DFT results

- GeBi2Sb2I2 (space group R-3m), -2.4% biaxial strain in the (0001) plane, other dimensions held: rev-vdW-DF2 nearest-neighbor distance averaged over all atoms 3.068 Å, shortest Ge–neighbor distance in the first coordination shell 2.946 Å, longest Ge–neighbour distance in the first coordination sphere 2.946 Å
- ordered Hf0.25Zr0.75N (space group C2/m), +2.4% uniaxial strain along [100], other dimensions held: DFT (PBEsol) nearest-neighbor distance averaged over all atoms 2.260 Å, shortest Hf–neighbor distance in the first coordination shell 2.234 Å, longest Hf–neighbour distance in the first coordination sphere 2.298 Å